PBEsol predicts that a neutral Sb monovacancy (next to 6 In and 2 Sb) in In6AsSb5 (No. 38) (24-atom cell) has a DOS within ~0.4 eV of EF of 0.408 states/eV per atom. PBEsol gives substitutional Pb on the Mo site in MoP (molybdenum phosphide) (No. 156) (1 in 18) a substitution energy E_sub of 6.07 eV. rev-vdW-DF2 gives the half-Heusler lithium zinc arsenide (110) surface (No. 216) (16.6 Å film) an IP of 4.15 eV. mBEEF gives substitutional P on the Te site (site 4 of 4) in ordered CdS0.2Te0.8 (No. 8) (1 in 12) a calculated widest gap in the density of states around EF of 1.084 eV and a calculated gap between the highest occupied and lowest unoccupied levels of 0.000 eV. HSE06 gives a (11-20) film of KNaGe2As2 (about 8 Å thick, with Ag for the outermost Na) (remark: doubtful: the cells may differ in a second way, such as a distortion that only some of them made, so their differences needn't come from the stated change) a calculated Eg of 1.00 eV. PBEsol+DMFT predicts that the (110) surface plane of TiFe2In intermetallic (No. 123) (6.4 Å film) has a calculated Eg of 0.00 eV. PBEsol predicts that Ca substituting for K in KAg2AlF6 (R-3) (1 in 4) has a mean distance between the dopant and its 6 nearest neighbours of 2.261 angstrom and a volumetric strain based on volume per atom of -3.059 %. SCAN+rVV10 predicts that the (10-10) surface plane of Ca3ZnAl3Sn2 intermetallic (No. 189) (12.6 Å film) has a DOS within ~0.2 eV of EF of 0.375 states/eV per atom. r2SCAN predicts that Mg2TiAu3 intermetallic (No. 123) has a V/N of 17.3 Å^3/atom. HSE06 gives substitutional Sb on the Sn site in Sc6AlSn intermetallic (No. 123) (1 in 4) a DOS within ~0.4 eV of EF of 1.238 states/eV per atom. HSE06 gives SrGa6 intermetallic (No. 123) a DOS within ~0.4 eV of EF of 0.250 states/eV per atom. r2SCAN predicts that La6In2N (Fm-3m) has a heat of formation of -0.69 eV/atom. LDA gives LiAlSi2O6 (No. 21) a calculated Eg of 4.85 eV. LDA gives Y2PbTe4 (yttrium lead telluride) (No. 12) (remark: doubtful: it includes the strain energy of another functional's geometry) a heat of formation of -1.08 eV/atom. r2SCAN gives a neutral Hg-on-Cd antisite (site 1 of 2) in ordered Cd0.8Hg0.2Te (No. 119) (30-atom cell) an avg. 1NN radial relaxation around the defect (+ outward, − inward) of 0.008 angstrom and a largest atomic shift in the host crystal of 0.009 angstrom. r²SCAN+D3(BJ) gives a neutral La vacancy in LaTaN2O (Pbcm) (40-atom cell) a total magnetic moment per cell of 3 μ_B and a highest spin moment of any atom of 0.369 μ_B.